MACE-MPA-0 (machine-learned potential) predicts that ScLaCO [R3m] has a lowest Γ-point phonon frequency excluding acoustic modes (imaginary reported as negative) of 127.8 cm^-1.
PBEsol gives SnTi2PbO6 [P4/mmm] a lowest Γ-point phonon frequency excluding acoustic modes (imaginary reported as negative) of -176.0 cm^-1.
PET-OMat-S (machine-learned potential) gives SnGeSi4 [Imm2] (-2.25% biaxial strain in (001), no Poisson relaxation) a lowest Γ-point phonon frequency excluding acoustic modes (imaginary reported as negative) of 70.98 cm^-1.
PET-OMat-S (machine-learned potential) predicts that Mg2CdCu3O6 [P3m1] has a lowest Γ-point phonon frequency excluding acoustic modes (imaginary reported as negative) of -186.5 cm^-1.